Calculations on F₃O₃SbSe (P3̄) with vdW-DF-cx yield an energy of formation of -1.49 eV/atom. Calculations on Ga₂₃MgRu₈ (Cm) with DFT (r2SCAN) yield a volume of 17.6 Å³/atom. With DFT (r2SCAN), we obtain for N₈Y₂Zr₅ (R3̄m) a bulk modulus of 205 GPa. Calculations on GaNbSi (Fdd2) with r2SCAN+rVV10 yield a density of 6.85 g/cm³, an energy above competing phases of 95 meV/atom, a cohesive energy of 5.28 eV/atom and a states at Fermi level of 0.30 per eV per atom. With DFT (r2SCAN), we obtain for a (110)-oriented surface of InMgPt (F4̄3m) a surface energy of 0.99 J/m2. With DFT (r2SCAN), we obtain for Pt2InGa (P21/m) a net moment of 0.00 μB/atom. With band alignment in G0W0 (on r2SCAN's bands), we obtain for a (100)-oriented surface of AsKMg (P4/nmm) (atoms: as cut) an ionisation energy by G0W0 of 4.96 eV and an electron affinity by G0W0 of 2.51 eV. Calculations on Mn11Sb2O14 (R-3m) with r2SCAN+U yield a net moment of 0.00 μB/atom. With DD-r2SCANH with spin-orbit coupling, we obtain for AgBe6Au11O24 (C2/m) a theoretical band gap of 2.42 eV. With DD-r2SCANH with spin-orbit coupling, we obtain for CuS₃ScSr (Cmcm) an excess of the least direct gap over the band gap by DD-r2SCANH of 0.21 eV. With hybrid DFT (HSE06), we obtain for CuBeAlO3 (R-3m) a theoretical band gap of 3.69 eV. Calculations on Au₄C₃Ta₄ (R3̄m) with DFT (r2SCAN) yield a net moment of 0.00 μB/atom. Calculations on NaGdGe38Se8S32 (P1) with DFT (r2SCAN) yield a density of 4.04 g/cm³, an energy above competing phases of 96 meV/atom and a cohesive energy of 3.62 eV/atom. With r2SCAN+rVV10, we obtain for Be₃SSe₃Zn (Pmn2₁) a bulk modulus of 81 GPa. With DFT (r2SCAN), we obtain for CrInO₃ (R3̄) a net moment of 0.00 μB/atom. With DFT (r2SCAN), we obtain for Au₆MgPd₅ (P3̄m1) a density of 14.78 g/cm³, an energy above competing phases of 21 meV/atom, a cohesive energy of 3.78 eV/atom and a states at Fermi level of 0.32 per eV per atom. With r2SCAN+rVV10, we obtain for CuDy₂RbS₄ (Cmcm) a shear modulus of 36 GPa and a Young's modulus of 91 GPa. Calculations on Ti2Ir2Au2Al (Immm) with DFT (r2SCAN) yield an energy of formation of -0.72 eV/atom. Calculations on Ba₃O₆U (R3̄) with hybrid DFT (HSE06) yield a theoretical band gap of 4.18 eV. With DFT (r2SCAN), we obtain for a (112̄2)-oriented surface of 8H-SZn a surface energy of 0.73 J/m2. With r2SCAN+U, we obtain for O₅TaW (C2/c) a volume of 12.2 Å³/atom. Calculations on Au₄Mg₇Pt₂₃ (Cmmm) with DFT (r2SCAN) yield a shear modulus of 67 GPa and a Young's modulus of 180 GPa. Calculations on Cu₂O₃Si (Pnma) with DFT (r2SCAN) yield a density of 4.73 g/cm³, an energy above competing phases of 148 meV/atom and a cohesive energy of 5.12 eV/atom. Calculations on a (213̄0)-oriented surface of AlNZr₂ MAX phase with DFT (r2SCAN) yield a work function of 3.09 eV.